An O atom (neighbours In at 2.11 Å (which has 5 O), In at 2.25 Å (6 O), In at 2.27 Å (6 O), In at 2.39 Å (6 O)) in a-InGaZnO4 cooled at a rate of 270 × 10¹² K/s (defect-free, quenched sample 3) was studied in r2SCAN (remark: not checked against measurements; a learned potential made the glass), where its initial-state O 1s core-level shift (CLS) from the mean O binding energy in the defect-free film equals 0.00 eV.